Calculations on CoIrLaSi2 [No. 119] with MACE-MPA-0 (machine-learned potential) (remark: without LO-TO splitting) yield a top zone-centre optical mode of 360 cm-1.

With MACE-MPA-0 (machine-learned potential), we obtain for Ir3PuB2 [No. 191] ((0001) in-plane biaxial strain of +1.6%) (remark: without LO-TO splitting) a top zone-centre optical mode of 629 cm-1.

Calculations on C4Te6 [No. 14] with rVV10 (remark: without LO-TO splitting) yield a top zone-centre optical mode of 1379 cm-1.

With MACE-MPA-0 (machine-learned potential), we obtain for CoRh2W [No. 63] (remark: without LO-TO splitting) a top zone-centre optical mode of 258 cm-1.

Calculations on Cu5Hg2Al [I4/mmm] with DFT-PBEsol (remark: without LO-TO splitting) yield a top zone-centre optical mode of 299 cm-1.

With DFT-PBEsol, we obtain for AgScBa2O4 [No. 123] (remark: without LO-TO splitting) a top zone-centre optical mode of 620 cm-1.

With WC, we obtain for ZrPo [P63/mmc] (remark: without LO-TO splitting) a top zone-centre optical mode of 175 cm-1.

With MACE-MPA-0 (machine-learned potential), we obtain for LiCd2GaS4 [I-4] (remark: without LO-TO splitting) a top zone-centre optical mode of 369 cm-1.